Computed values

| Compound | Symmetry | System | Method | Remark | Result |
|---|---|---|---|---|---|
| Cu₂CdGeTeSe₃ | Cm | fluorine-for-tellurium substitution | HSE06 | further charges may be stable | (−1/+1) thermodynamic transition level above the valence band edge 0.69 eV; (−1/+1) thermodynamic transition level below the conduction band edge 0.10 eV |
| CrMn₆P₄ | P-6m2 | - | r²SCAN + SOC | - | orbital moment per Cr atom (M ∥ c) 0.001 μB; orbital contribution to the Cr magnetic moment with spins oriented along the a axis -0.014 μB |
| Ho3Ga5O12 | Ia-3d | at 300 K | r2SCAN | - | 50% quantile of the κL-weighted phonon frequency distribution for a 100 nm grain size 56 cm⁻¹; 90% quantile of the κL-weighted phonon frequency distribution for a 100 nm grain size 172 cm⁻¹ |
| SrMg₄Au | Pmma | Mössbauer hyperfine parameters of 197Au | r2SCAN | - | Mössbauer quadrupole splitting of gold 0.59 mm/s; electric field gradient Vzz at Au 4.92 ×10²¹ V/m²; EFG asymmetry parameter η at the Au site 0.94 |
| Co₂FeSi | P4/mmm | - | r²SCAN + SOC | - | MAE/V 0.40 MJ/m³; magnetocrystalline anisotropy (MCA) 0.036 meV per magnetic atom; magnetic anisotropy field HK 0.64 T; κ (magnetic hardness) 0.46; theoretical (BH)_max 462 kJ/m³ |
| Ca₂Au₂Sn | P4/mbm | - | r2SCAN | - | abs(CQ) for Au 366 MHz; highest pure quadrupole resonance frequency of gold 184 MHz |
| Nb₇S₈ | P3m1 | - | r2SCAN | - | lowest plasmon energy 21.94 eV; hyperbolic window width 0.00 eV |
| Co₀.₇₅Ru₀.₂₅Si | P2₁3 | statistically disordered mixed crystal | r2SCAN | - | average magnitude of the local Co spin moment (atomic spheres) 0.47 μB; average magnitude of the local Ru spin moment (atomic spheres) 0.13 μB |
| TiGeSe₃ | P-1 | - | r²SCAN+rVV10 shifted to the HSE06 gap | - | calculated optical absorption onset relative to Eg 0.04 eV; threshold energy for direct absorption of 10 per micrometer 1.52 eV; direct contribution to the absorption coefficient at 589 nm 34 per μm; ideal solar cell efficiency η (thickness L = 0.5 μm, direct absorption) 31.4 % |
| Ca2CoIrN2 | Pmmm | - | r2SCAN | - | electric field gradient Vzz at Co -1.28 ×10²¹ V/m²; EFG asymmetry parameter η at the Co site 0.77 |
| YSc4Al5 | P4/mmm | neutral Y vacancy, Y-rich | r2SCAN | - | formation energy of the unrelaxed defect 2.08 eV |
| Fe3NiAl4 | P2/m | - | r²SCAN + SOC | - | MAE/V 0.048 MJ/m³; magnetocrystalline anisotropy (MCA) 0.0098 meV per magnetic atom |
| SmTe₃ (samarium tritelluride) | Cmcm | - | r²SCAN+rVV10 | - | fraction of daylight transmitted by a 10-nm-thick film 57 % |
| C₈H₅F | P2₁/c | - | r²SCAN+rVV10 | - | average QTAIM charge of H 0.09 e |
| Pd₂Au₂Zn₃ | C2/m | - | r2SCAN | - | electric field gradient Vzz at Au 21.0 ×10²¹ V/m²; EFG asymmetry parameter η at the Au site 0.03 |
| K₂SO₃ (potassium sulfite) | P-3m1 | negative charge carriers (e⁻) | HSE06 + SOC | - | peak relaxation-time-normalized power factor at 300 K 15 ×10¹⁰ W/(m K² s); peak relaxation-time-normalized power factor at 600 K 24 ×10¹⁰ W/(m K² s); peak relaxation-time-normalized power factor at 900 K 26 ×10¹⁰ W/(m K² s) |
| Sc₂GeO₅ | C2/c | negative charge carriers (e⁻) | HSE06 + SOC | - | peak relaxation-time-normalized power factor at 600 K 8.6 ×10¹⁰ W/(m K² s); peak relaxation-time-normalized power factor at 900 K 12 ×10¹⁰ W/(m K² s) |
| La₃CuSiSe₇ | P6₃ | negative charge carriers (e⁻) | HSE06 + SOC | - | Seebeck coefficient (1e+21 cm⁻³ doping, 900 K) -50 μV/K |
| ordered Na₀.₅Li₁.₅Si₃ | Pnma | negative charge carriers (e⁻) | r²SCAN + SOC | The undoped crystal's own electrons and holes change the coefficient by 10 μV/K or more up to 10¹⁸ per cm³ at 300 K, up to 10¹⁹ at 600 K and up to 10²⁰ at 900 K, and the second set's often at heavier doping and lower temperature too. Those values, of which some even have their sign reversed, hang on the gap, and on giving electrons and holes the same relaxation time. r2SCAN usually makes a gap too narrow. HSE06 gives these bands a gap of 0.47 eV | Seebeck coefficient (1e+18 cm⁻³ doping, 900 K) 3 μV/K; Seebeck coefficient (1e+19 cm⁻³ doping, 900 K) -41 μV/K |
| FeRuO₄ | I4₁md | - | r²SCAN + SOC | - | MAE/V -0.59 MJ/m³; magnetocrystalline anisotropy (MCA) -0.12 meV per magnetic atom |
| Pt₂VGe | Pmma | - | r²SCAN + SOC | - | orbital contribution to the V magnetic moment with spins oriented along the a axis 0.028 μB; V orbital moment for magnetization along the b axis 0.035 μB |
| ordered AgGaSe₀.₅S₁.₅ | C2 | - | GW (G0W0 from r²SCAN) | - | calculated band gap 2.32 eV |
| FeCo₆Ni₅ | Immm | - | r²SCAN + SOC | - | MAE/V 0.77 MJ/m³; magnetocrystalline anisotropy (MCA) 0.051 meV per magnetic atom; magnetic anisotropy field HK 1.2 T; κ (magnetic hardness) 0.62; theoretical (BH)_max 497 kJ/m³ |
| Al(001)/LaOBr(001) | - | - | r²SCAN+rVV10 | - | equilibrium interfacial distance d0 3.61 angstrom |